Computed values

half-Heusler HoPdBi, 600 K / r2SCAN meta-GGA / cubic anharmonic force as a percentage of the harmonic force at classical thermal displacements 24 / Γ_4ph as a percentage of Γ_total for heat-carrying phonons 13 / Wigner coherence term as a percentage of total κ_L 2
SrLaMo2O8 [I-4], 600 K / r2SCAN+U / cubic anharmonic force as a percentage of the harmonic force at classical thermal displacements 22 / Γ_4ph as a percentage of Γ_total for heat-carrying phonons 8 / Wigner coherence term as a percentage of total κ_L 27
Nb2C [Pnma], at 300 K / r2SCAN meta-GGA / cubic anharmonic force as a percentage of the harmonic force at classical thermal displacements 12 / Γ_4ph as a percentage of Γ_total for heat-carrying phonons 8 / Wigner coherence term as a percentage of total κ_L 0.00
AgSnO(PO4) [C2/c], 300 K / r2SCAN meta-GGA / cubic anharmonic force as a percentage of the harmonic force at classical thermal displacements 14 / Γ_4ph as a percentage of Γ_total for heat-carrying phonons 19 / Wigner coherence term as a percentage of total κ_L 14
huntite-type gadolinium aluminum borate, 300 K / r2SCAN meta-GGA / cubic anharmonic force as a percentage of the harmonic force at classical thermal displacements 12 / Γ_4ph as a percentage of Γ_total for heat-carrying phonons 6 / Wigner coherence term as a percentage of total κ_L 6
GdMoO4F [P21/c], at 300 K / r2SCAN meta-GGA / cubic anharmonic force as a percentage of the harmonic force at classical thermal displacements 14 / Γ_4ph as a percentage of Γ_total for heat-carrying phonons 21 / Wigner coherence term as a percentage of total κ_L 17
Na2CaVO(PO4)2 [Pnma], 300 K / r2SCAN+U / cubic anharmonic force as a percentage of the harmonic force at classical thermal displacements 15 / Γ_4ph as a percentage of Γ_total for heat-carrying phonons 11 / Wigner coherence term as a percentage of total κ_L 28
double perovskite Cs2NaFeCl6 [Fm-3m], at 300 K / r2SCAN+U+rVV10 / cubic anharmonic force as a percentage of the harmonic force at classical thermal displacements 26 / Γ_4ph as a percentage of Γ_total for heat-carrying phonons 18 / Wigner coherence term as a percentage of total κ_L 18
skutterudite CeRu4P12, 600 K / r2SCAN meta-GGA / cubic anharmonic force as a percentage of the harmonic force at classical thermal displacements 18 / Γ_4ph as a percentage of Γ_total for heat-carrying phonons 8 / Wigner coherence term as a percentage of total κ_L 4
KInTe2 [I4/mcm], 300 K / r2SCAN+rVV10 / cubic anharmonic force as a percentage of the harmonic force at classical thermal displacements 23 / Γ_4ph as a percentage of Γ_total for heat-carrying phonons 13 / Wigner coherence term as a percentage of total κ_L 3
BaSn(BO3)2 [R-3], at 600 K / r2SCAN meta-GGA / cubic anharmonic force as a percentage of the harmonic force at classical thermal displacements 20 / Γ_4ph as a percentage of Γ_total for heat-carrying phonons 28 / Wigner coherence term as a percentage of total κ_L 19
cerium fluorosulfide (CeSF) [P4/nmm], 300 K / r2SCAN meta-GGA / cubic anharmonic force as a percentage of the harmonic force at classical thermal displacements 15 / Γ_4ph as a percentage of Γ_total for heat-carrying phonons 5 / Wigner coherence term as a percentage of total κ_L 4
TiFeRuSn [F-43m], 600 K / r2SCAN meta-GGA / cubic anharmonic force as a percentage of the harmonic force at classical thermal displacements 18 / Γ_4ph as a percentage of Γ_total for heat-carrying phonons 8 / Wigner coherence term as a percentage of total κ_L 2
CoAsS [Pmn21], at 300 K / r2SCAN meta-GGA / cubic anharmonic force as a percentage of the harmonic force at classical thermal displacements 11 / Γ_4ph as a percentage of Γ_total for heat-carrying phonons 4 / Wigner coherence term as a percentage of total κ_L 0.00
CuMg2GaSe4 [I-42m], at 300 K / r2SCAN meta-GGA / cubic anharmonic force as a percentage of the harmonic force at classical thermal displacements 21 / Γ_4ph as a percentage of Γ_total for heat-carrying phonons 17 / Wigner coherence term as a percentage of total κ_L 2
dicalcium manganate (Ca2MnO4) [I4_1/acd], 300 K / r2SCAN+U / cubic anharmonic force as a percentage of the harmonic force at classical thermal displacements 13 / Γ_4ph as a percentage of Γ_total for heat-carrying phonons 18 / Wigner coherence term as a percentage of total κ_L 22